Calculations on the reaction O-H* + (O)2AlCl* → (O)3Al* + HCl (later ligand exchange; following O-H* + AlCl3 → O-AlCl2* + HCl and then O-H* + O-AlCl2* → (O)2AlCl* + HCl; the grafted Al is bonded to two O and one OH of the surface) on amorphous SiO₂ with 4.1 OH groups per square nanometer (surface supercell of 1.45 nm²) with r2SCAN+rVV10 (remark: this method missed its lab check on barriers; one patch of a glass that a learned potential made) yield a forward reaction barrier, Ea,fwd of 1.04 eV, an activation energy of the reverse reaction starting from the adsorbed products of 0.00 eV and an effective energy barrier including the desorption step (largest climb from any state to any later state) of 1.50 eV.
Calculations on the reaction GeH4(g) + H* → GeH3* + H2(g) (exchange with a surface group; the molecule's Ge atom gives one of its own H atoms to the leaving group, and takes the surface's) at a surface Si atom on H-terminated Si(001)-(2×1) under +1.5% biaxial strain (surface supercell of 2.44 nm²) with r2SCAN+rVV10 (remark: not checked against measurements; a lower path may exist) yield a barrier height referenced to the adsorbed state of 2.13 eV, an apparent barrier referenced to separated reactants of 1.93 eV, an activation energy of the reverse reaction starting from the adsorbed products of 2.25 eV and an effective energy barrier including the desorption step (largest climb from any state to any later state) of 2.13 eV.